First-principles data

Hf(10-10) grown on ZnO(10-10) by r²SCAN+rVV10 => shortest distance across 1.97 Å, interface dipole -0.40 eV